Calculated properties

Q: What does r2SCAN+rVV10 give for a substitutional F impurity at the O site (F_O) (site 3 of 6) in triclinic Sc2ZnVO6 (P1) (1 out of 18) (remark: doubtful: it includes the strain energy of another functional's geometry)?
A: The ΔE_sub is -0.6 eV.

Q: What does MACE-MPA-0+D3(BJ) (machine-learned potential) give for a neutral N interstitial (N_i) in monoclinic ordered In0.6Ga0.4N (Cm) (30-atom simulation cell, with respect to the elemental phases) (remark: doubtful)?
A: The defect formation energy is 2.3 eV.

Q: What does r2SCAN+rVV10 give for a neutral Li vacancy (V_Li) in rhombohedral LiGaMn2O6 (R3) (40-atom supercell)?
A: The net spin magnetic moment per cell is 23 μB and the maximum site-projected spin moment is 2.668 μB.

Task: estimate the r2SCAN result for a neutral Mg vacancy (V_Mg) (site 2 of 3) in monoclinic Mg3CdZn2Se6 (Cm) (36-atom supercell) (remark: doubtful: the moment doesn't fit the electron count, so bands are partly filled on this k-mesh).
Answer: calculated largest eigenvalue gap in the neighborhood of the Fermi level 1.795 eV and calculated HOMO-LUMO gap 0.000 eV

Task: estimate the rev-vdW-DF2 result for trigonal Hf2ZrSe2Te4 (P3m1).
Answer: DOS within ~0.4 eV of E_F 0.220 states/eV per atom

Q: What does PBEsol give for Al substituting for Sn in a sheet of WSnS4 (1 in 6) (remark: doubtful)?
A: The DOS within ~0.4 eV of E_F is 0.379 states/eV per atom.

Q: What does PET-OMat-S (machine-learned potential) give for tetragonal Co2Ni3Cu2 (I4mm) (remark: without LO-TO splitting)?
A: The top zone-centre optical mode is 279 cm^-1.

Task: estimate the mTASK result for a (110) slab of tetragonal MgZrN2 (I41/amd) (thickness t = 11.0 Å).
Answer: valence band maximum below the vacuum level 3.2 eV

Q: What does PET-MAD-S 1.6 (machine-learned potential) give for cubic CuAuSn (F-43m)?
A: The polycrystalline longitudinal elastic wave velocity v_l is 3.259 km/s, the speed of sound (shear waves, polycrystal) is 1.266 km/s and the θ_D from the mean sound velocity is 159.9 K.

Q: What does optB86b-vdW give for orthorhombic Ca2MgWN4 (Pmn21) (remark: doubtful: it includes the strain energy of another functional's geometry)?
A: The E_f is -1.2 eV/atom.

Task: estimate the r2SCAN result for a substitutional Co impurity at the Nb site (Co_Nb) in trigonal NbS (P-3m1) (1 out of 18).
Answer: DOS within ~0.4 eV of E_F 0.571 states/eV per atom

Task: estimate the rMS-RPBEl result for the (11-20) surface of Al5P2Sb3 (R3m) (6.2 Å film).
Answer: calculated lowest direct bandgap 0.262 eV

Q: What does r2SCAN give for orthorhombic La8Pt5AuPb2 (Fmm2)?
A: The E_f is -1.1 eV/atom.

Task: estimate the mBEEF result for a neutral Bi-on-Ga antisite (Bi_Ga) in cubic ZnGaBi (F-43m) (24-atom supercell).
Answer: calculated HOMO-LUMO gap 0.000 eV

Q: What does r2SCAN+rVV10 give for an ultrathin sheet of monoclinic TaGaOCl4 (C2) (1L)?
A: The calculated band gap is 2.2 eV.

Task: estimate the r2SCAN result for a neutral Ru-on-Li antisite (Ru_Li) in monoclinic LiCa2RuO6 (P21/c) (40-atom supercell).
Answer: mean outward relaxation of the nearest neighbours around the defect -0.130 Å and largest displacement of a host atom 0.172 Å

Task: estimate the PBEsol result for monoclinic Sn3Si2CGe4 (C2).
Answer: mean atomic volume 22 Å³ per atom

Task: estimate the PET-OMat-S (machine-learned potential) result for the (001) surface of SrPdSi (P213) (13.0 Å film).
Answer: surface energy γ 0.8 J m-2

Q: What does PBEsol+DMFT give for a (11-20) slab of rhombohedral Rh3Co4 (R-3m) (thickness t = 5.2 Å)?
A: The calculated band gap is 0.0 eV.

Task: estimate the PBEsol result for a (001) slab of orthorhombic NaCuF3 (Pnma) (thickness t = 10.7 Å) (remark: doubtful: the cells may differ in a second way, such as a distortion that only some of them made, so their differences needn't come from the stated change).
Answer: surface energy γ 0.4 J m-2

Task: estimate the rSCAN result for SrInGeH (P3m1).
Answer: calculated band gap 0.8 eV

Q: What does DD-r2SCANH give for a substitutional P impurity at the N site (P_N) in orthorhombic MgHN (Ama2) (1 out of 16)?
A: The calculated largest eigenvalue gap in the neighborhood of the Fermi level is 4.655 eV and the calculated HOMO-LUMO gap is 4.655 eV.

Task: estimate the PBEsol result for a substitutional W impurity at the Mo site (W_Mo) in orthorhombic MoPt2 (Cmcm) (1 out of 12).
Answer: ΔE_sub 0.0 eV

Q: What does HSE06 give for Hf substituting for Ti in TiNb5 (C2/m) (1 in 4)?
A: The DOS within ~0.4 eV of E_F is 1.112 states/eV per atom.